First-principles data

cubic Fe15Co [Pm-3m] by r²SCAN+SOC → Co orbital moment for magnetization along the a axis 0.067 Bohr magnetons
triclinic C4H6N2O7SSr [P-1] by r²SCAN+rVV10 → elastic stiffness constant C45 -0.9 GPa, elastic stiffness constant C46 1.8 GPa, elastic stiffness constant C56 -0.3 GPa